compound	case	theory	result
first transition state in the aqueous cleavage of the Si-H bond of Si(OSiH3)(SiH3)2-H (a cluster model of silicon's native oxide) by water (helped by NH3)	3 further explicit waters, etchant at 1 mol/L, associative path; at this point: Si-O forms and H transfer	B3LYP-D4/C-PCM	distance between the central Si and the leaving H 1.477 Å; abs(ν_imag) 910 cm⁻¹; forming Si–O bond distance 2.305 Å; entering group–reaction centre–leaving group angle 76 °
reactant-side complex (gas-phase ligand exchange, SiH2I2 + AlI3 → SiHI3 + AlHI2)	multiplicity: singlet	ωB97X-D3(BJ)	distance between the Si and H atoms whose bond is broken in the reaction 1.47 Å; Mayer bond order of the reaction's scissile Si–H bond 0.93; distance between the Al and I atoms whose bond is broken in the reaction 2.47 Å; Mayer bond order of the reaction's scissile Al–I bond 1.13; silicon–iodine distance for the bond that the reaction forms 3.70 Å; bond order (Mayer) of the Si–I bond formed on going from reactants to products 0.07
reactant complex of the gas-phase ligand exchange AlH(CH3)2 + Si(CH3)3(N(CH3)2) → Al(N(CH3)2)(CH3)2 + SiH(CH3)3	multiplicity: singlet	ωB97X-D3(BJ)	silicon–hydrogen distance for the bond that the reaction forms 3.15 Å; bond order (Mayer) of the Si–H bond formed on going from reactants to products 0.03
the second transition state in the aqueous cleavage of the Si-H bond of SiH2(SiH3)-H (a cluster model of silicon) by OH⁻ with N(CH3)4⁺	3 further explicit waters, etchant at 1 mol/L, its parts already together, associative path; at this point: Si-H breaks and H transfer	B3LYP-D4/C-PCM	distance between the central Si and the leaving H 2.056 Å; abs(ν_imag) 919 cm⁻¹
the first transition state in the aqueous cleavage of the Si-H bond of Si(SiH3)2(OH)-H (a cluster model of silicon) by NH2O⁻	3 further explicit waters, etchant at 1 mol/L, associative path; at this point: Si-O forms and H transfer	B3LYP-D4/C-PCM	distance between the central Si and the leaving H 1.521 Å; abs(ν_imag) 106 cm⁻¹; forming Si–O bond distance 2.311 Å; entering group–reaction centre–leaving group angle 177 °
second transition state in the aqueous oxidation of the Si-H bond of Si(OH)-H on an edge of a ten-atom cage cut from silicon and capped with H, as on a (100) face (a cluster model of silicon) by H2O2 with F⁻	3 further explicit waters, etchant at 1 mol/L, its parts already together, multistep oxidation; at this point: H-O forms, Si-H breaks, O-O breaks and H transfer	B3LYP-D4/C-PCM	distance between the central Si and the leaving H 1.613 Å; abs(ν_imag) 630 cm⁻¹
product complex of the gas-phase silylation MoH2Cp2 + Si2Cl6 → MoH(SiCl3)Cp2 + SiHCl3	multiplicity: singlet	ωB97X-D3(BJ)	silicon–hydrogen distance for the bond that the reaction forms 1.46 Å; bond order (Mayer) of the Si–H bond formed on going from reactants to products 0.94